crystal & system & method & remark & initial-state Ga 1s binding-energy shift (relative to its element's mean in the defect-free film) [eV] & initial-state Ga 1s binding-energy shift (relative to the same atom without the defect) [eV] \\
\hline
a-Ga2O3 & Ga atom (bonded to 5 O; 3.50 Å from the defect) at an O vacancy with one H 3.0 Å away (charge -1; as H on metal; the missing O was bonded to 3 Ga; the metals nearest to the vacant site are Ga at 1.0 Å, Ga at 1.8 Å, Ga at 2.5 Å, Ga at 3.0 Å and Ga at 3.2 Å) & r2SCAN & not checked against measurements; a learned potential made the glass; metals trap two of the electrons; includes a lasting rearrangement of the glass; without the cell's charged background, about 0.2 eV higher per unit of positive charge; with the core hole its sign may differ & -0.24 & -0.15 \\
amorphous In-Ga-Zn oxide (In:Ga:Zn = 5:1:6) & Ga atom (bonded to 4 O; 2.42 Å from the defect) at an O vacancy with one H 2.7 Å away (charge -1; as H on metal; the missing O was bonded to 2 In and 2 Zn; the metals nearest to the vacant site are In at 1.7 Å, Zn at 1.9 Å, In at 2.0 Å, Zn at 2.7 Å and Ga at 3.6 Å) & r2SCAN & not checked against measurements; a learned potential made the glass; it may ionize in a larger cell; metals trap two of the electrons, and in HSE06 such forms are almost never as stable as charge +1; without the cell's charged background, about 0.2 eV higher per unit of positive charge; with the core hole its sign may differ & 0.35 & -0.05 \\
amorphous InGaO_x (In/Ga = 1/2) & Ga atom (bonded to 5 O; 3.61 Å from the defect) at an O vacancy (charge 0; the missing O was bonded to 2 In and 1 Ga; nearest metals In at 1.8 Å, Ga at 1.8 Å, In at 2.5 Å, Ga at 3.6 Å and Ga at 3.6 Å) & r2SCAN & not checked against measurements; a learned potential made the glass; with the core hole its sign may differ & -0.59 & 0.00 \\
amorphous GaZnO_x (Ga/Zn = 1/2) & Ga atom (bonded to 4 O; 3.03 Å from the defect) at an O vacancy holding two H (charge +2; as one H on metal and a hydroxyl; the missing O was bonded to 1 Ga and 3 Zn; nearest metals Zn at 1.7 Å, Zn at 2.0 Å, Zn at 2.9 Å, Ga at 3.0 Å and Zn at 3.1 Å) & r2SCAN & not checked against measurements; a learned potential made the glass; includes a lasting rearrangement of the glass; without the cell's charged background, about 0.2 eV higher per unit of positive charge; with the core hole its sign may differ & 0.33 & -0.12 \\
amorphous InGaO_x (In/Ga = 1/5) & Ga atom (bonded to 4 O; 3.47 Å from the defect) at an O vacancy holding one H (charge -1; as H on metal; the missing O was bonded to 3 Ga; nearest metals Ga at 1.4 Å, Ga at 1.9 Å, Ga at 2.0 Å, Ga at 3.2 Å and Ga at 3.5 Å) & r2SCAN & not checked against measurements; a learned potential made the glass; metals trap two of the electrons, and in HSE06 such forms are almost never as stable as charge +1; without the cell's charged background, about 0.2 eV higher per unit of positive charge; with the core hole its sign may differ & 0.15 & -0.01 \\
amorphous In-Ga-Zn-O (In:Ga:Zn = 1:2:1) & Ga atom (bonded to 4 O; to 5 O without the defect; 2.38 Å from the defect) at an O vacancy (charge 0; the missing O was bonded to 2 Ga and 2 Zn; nearest metals Ga at 1.3 Å, Zn at 1.8 Å, Zn at 2.0 Å, Ga at 2.4 Å and Ga at 3.2 Å) & r2SCAN & not checked against measurements; a learned potential made the glass; includes a lasting rearrangement of the glass; with the core hole its sign may differ & 0.46 & 0.05 \\
amorphous In-Ga-Zn-O (In:Ga:Zn = 1:4:1) & Ga atom (bonded to 4 O; 3.75 Å from the defect) at an O vacancy (charge +2; the missing O was bonded to 2 Ga and 1 Zn; nearest metals Ga at 2.3 Å, Zn at 2.4 Å, Ga at 2.6 Å, Ga at 3.5 Å and Ga at 3.6 Å) & r2SCAN & not checked against measurements; a learned potential made the glass; without the cell's charged background, about 0.2 eV higher per unit of positive charge; with the core hole its sign may differ & -0.42 & 0.08 \\
a-InGaZnO4 & Ga atom (neighbours O at 1.88, 1.93, 1.93 and 1.94 Å; H at 1.68 Å; nearest metal Ga at 3.05 Å; 1.68 Å from the defect) at an O vacancy holding one H (charge -1; as H on metal; the missing O was bonded to 1 In, 2 Ga and 1 Zn; nearest metals Zn at 1.9 Å, Ga at 1.9 Å, In at 2.5 Å, Ga at 2.9 Å and Ga at 3.1 Å) & r2SCAN & not checked against measurements; a learned potential made the glass; it may ionize in a larger cell; metals trap two of the electrons, and in HSE06 such forms are almost never as stable as charge +1; includes a lasting rearrangement of the glass; without the cell's charged background, about 0.2 eV higher per unit of positive charge; with the core hole its sign may differ & 0.22 & 0.04 \\